With r²SCAN, we obtain for an O atom (bonded to 2 In, 1 Ga and 1 Zn; 3.83 Å from the defect) at interstitial H (charge -1; as H on metal; nearest metals Zn at 1.6 Å, Zn at 1.7 Å, Zn at 2.9 Å, Zn at 3.1 Å and In at 3.3 Å) in InGaZnO4 in a low-density amorphous state at 5.53 g/cm³ (remark: not checked against measurements; a learned potential made the glass; usually not the lowest form at this charge; without the cell's charged background, about 0.2 eV higher per unit of positive charge; with the core hole its sign may differ) an initial-state O 1s binding energy relative to the average for oxygen in the defect-free film of -0.04 eV and an initial-state O 1s core-level binding energy shift relative to the same atom in the defect-free structure of -0.19 eV.